r2SCAN+rVV10 run on N2O adsorbed on bare monoclinic HfO2(-111), coverage 0.76 per nm², intact finished: adsorption energy (negative if bound) = -0.57 eV
ωB97M-V//r2SCAN+rVV10 run on BuOH adsorbed on amorphous SiO2 with 2.1 OSiMe3 and 2.1 OH per nm², adsorbed without dissociation, 0.69/nm² (remark: not checked against measurements; distant slab atoms move, so it may depend on the cell's size; one small patch, and a learned potential made the glass; the surface is metastable, as it has a lower form) finished: adsorption energy (negative if bound) = -0.97 eV
r2SCAN+rVV10 run on NF3 adsorbed on bare β-Ga2O3(010), coverage 0.73 per nm², intact (remark: not checked against measurements; the surface is metastable, as it has a lower form; at best metastable, as a reacted form is lower in r2SCAN+rVV10) finished: adsorption energy (negative if bound) = -0.53 eV
RPA@PBEsol//r2SCAN+rVV10 run on aniline adsorbed on β-Si3N4(0001) with 6.0 F and 6.0 NH per nm², adsorbed without dissociation, 0.67/nm² (remark: not checked against measurements) finished: adsorption energy (negative if bound) = -0.51 eV
rev-vdW-DF2 run on In(EtCp) adsorbed on bare Cu(111), adsorbed without dissociation, 1.14/nm² (remark: the same calculation in r2SCAN+rVV10 missed its lab check) finished: adsorption energy (negative if bound) = -1.33 eV
RPBE//rev-vdW-DF2 run on NO adsorbed on O-precovered Mo(110) with 10.7 O atoms per nm², slab area 1.12 × 10⁻¹⁴ cm² per cell (remark: the same calculation in rev-vdW-DF2 missed its lab check on clean surfaces; the layer rearranges into a higher form than its reference, and a lower one may exist; the layer has a lower arrangement that the search missed) finished: adsorption energy (negative if bound) = -2.18 eV, change in adsorption energy from the clean surface (positive if weaker) = 0.79 eV
optB88-vdW//rev-vdW-DF2 run on C2H6 on the mixed aluminum/iridium-terminated IrAl (110) surface (remark: the same calculation in rev-vdW-DF2 missed its lab check) finished: adsorption energy (negative if bound) = -0.28 eV, formation energy (against CH4(g) and H2(g)) = 0.44 eV
RPBE-D3//r2SCAN+rVV10 run on SiF2/Si(111):H, with each top-layer Si bonded to a single H, adsorbed without dissociation, 0.87/nm² (remark: not checked against measurements) finished: adsorption energy (negative if bound) = -0.23 eV